First-principles data

## clean (111) surface of iridium, surface Ir atom (bonded to H and 9 Ir, and to Si of the adsorbate; 0.1 Å above the adsorbate-free surface's top heavy atom; one of 2 alike) beside reacted SiH2(NMe2)2 (split into C4H12N2Si (on Ir) and 2 × H (on Ir)), surface coverage 0.98 nm⁻²
r2SCAN+rVV10 results
remark: other products may be lower
r(Ir-H): 1.79 Å
Ir-Ir bond length (min): 2.72 Å
longest Ir–Ir bond: 2.79 Å
iridium–silicon bond distance to the adsorbate: 2.31 Å